DFT-r2SCAN predicts that the (100) surface of AuCu2Zn (space group I-4m2) (5.6 Å film) has a mean nearest-neighbour (NN) spacing of 2.612 Å, a z_max − z_min of the slab's atomic positions of 3.772 Å and a minimum atomic pair distance r_min of 2.583 Å.
r²SCAN+D4 predicts that a La(i)[0] center in monoclinic Ca2LaAl9 (space group C2/m, #12) (calculated in a cell of 36 atoms) has an average DOS within approximately ±0.4 eV of the Fermi level of 0.407 states/eV per atom.
r²SCAN+SOC gives the (110) face of tetragonal Ag7Cu3 (space group P4/mmm, #123) (8.1 Å thick film) an average DOS within approximately ±0.2 eV of the Fermi level of 0.318 states/eV per atom.
vdW-DF-cx predicts that the (010) face of monoclinic Ba3LaO4 (space group C2/m, #12) (7.5 Å thick film) (remark: doubtful: it includes the strain energy of another functional's geometry) has a surface energy of 1.18 J/m2.
DFT-r2SCAN gives a Cr(Ge) center in tetragonal WGe2 (space group I4/mmm, #139) (1 out of 18) a substitution energy of 0.80 eV.
DFT-r2SCAN predicts that tetragonal Pb3SnSe4 (space group I4/mmm, #139) has an average volume per atom of 29.0 A^3/atom.
DFT-r2SCAN gives a Cd(Li) center in cubic LiMgN (space group F-43m, #216) (1 out of 16) (remark: doubtful) a total spin magnetic moment of the cell of 0.185 μB and a highest spin moment of any atom of 0.015 μB.
DFT-r2SCAN predicts that an O(N) center (next to 1 B) in tetragonal La2YNi2B2N3 (space group I4/mmm, #139) (1 out of 15) has an average DOS within approximately ±0.4 eV of the Fermi level of 0.387 states/eV per atom.